{"compound": "Sr2CN2F2", "space_group": "P-3m1", "system": "(10-11) surface, 9.6 Å film", "method": "PET-MAD-S 1.6 (machine-learned potential)", "surface energy γ [J m⁻²]": 0.43}
{"compound": "AuGeLaSr", "space_group": "F-43m", "method": "DFT-PBEsol", "lowest zone-center optical phonon frequency (negative if imaginary) [cm-1]": 54.16}